gaseous GeMeF2, name: difluoro(methyl)germanium
functional: ωB97M-V//ωB97X-D3(BJ)
cation energy change on optimisation from the neutral molecule's geometry: -1.20 eV
negative-ion energy change on relaxing from the neutral's geometry: -0.67 eV

gaseous AlMe(OMe)2, name: dimethoxo(methyl)aluminium
functional: ωB97M-V//ωB97X-D3(BJ)
cation energy change on optimisation from the neutral molecule's geometry: -0.57 eV

gaseous SnH(NMe2)2, name: bis(dimethylamido)hydridotin
functional: ωB97M-V//ωB97X-D3(BJ)
remark: spin-contaminated
cation energy change on optimisation from the neutral molecule's geometry: -0.73 eV

gaseous GeH2(tBu), name: (tert-butyl)dihydridogermanium
functional: ωB97M-V//ωB97X-D3(BJ)
cation energy change on optimisation from the neutral molecule's geometry: -0.83 eV
negative-ion energy change on relaxing from the neutral's geometry: -0.61 eV